Simulation summary

One Ar atom in low-k organosilicate glass (SiCOH) with a 2:3 CH3:Si ratio (Si27C18O45H54 supercell) was studied in r2SCAN+rVV10 (remark: not checked against measurements; the glass is a bond-switching model), where its median over 5 cells of the minimum solution energy (relative to the free gas, negative if bound) equals -0.22 eV and its ZPE-corrected solution energy at the most stable site (relative to the free gas, negative if bound, median of 5 cells) equals -0.21 eV.
One Kr atom in amorphous SiO2 of ordinary density, built by bond switching was studied in r2SCAN on r2SCAN+rVV10 geometries (remark: not checked against measurements; the glass is a bond-switching model), where its median over 5 cells of the minimum solution energy (relative to the free gas, negative if bound) equals -0.04 eV.
Within r2SCAN+rVV10, one NH3 molecule in fluorosilicate glass (SiOF) with 7% F (modelled as Si36F8O68) (remark: not checked against measurements; the glass is a bond-switching model) is found to have a median over 5 cells of the minimum solution energy (relative to the free gas, negative if bound) of -0.61 eV and a ZPE-corrected solution energy at the most stable site (relative to the free gas, negative if bound, median of 5 cells) of -0.44 eV.
Within PBE0-D3(BJ) on r2SCAN+rVV10 geometries, one HF molecule in a-SiOCN (11 at.% H, Si40O40N18C10H14 supercell) (remark: not checked against measurements; the glass is a bond-switching model; for the intact gas, which may also react with the glass) is found to have a median over 5 cells of the minimum solution energy (relative to the free gas, negative if bound) of -0.68 eV.
Within PBE0-D3(BJ) on r2SCAN+rVV10 geometries, one NO molecule in glassy phosphosilicate network of composition Si32P4O74 with 0.125 P atoms per Si (remark: not checked against measurements; the glass is a bond-switching model; the search can miss sites where the gas takes an electron or reacts) is found to have a median over 5 cells of the minimum solution energy (relative to the free gas, negative if bound) of -0.23 eV.
One CO molecule in C96H54 model of a-C:H at 36 at% H was studied in r2SCAN on r2SCAN+rVV10 geometries (remark: not checked against measurements; the glass is a bond-switching model; for the intact gas, which may also react with the glass), where its median over 5 cells of the minimum solution energy (relative to the free gas, negative if bound) equals -0.06 eV.
Within r2SCAN on r2SCAN+rVV10 geometries, one H2 molecule in Si44N62H26 model of a-SiN:H with 20% hydrogen content (remark: not checked against measurements; the glass is a bond-switching model) is found to have a median over 5 cells of the minimum solution energy (relative to the free gas, negative if bound) of 0.04 eV.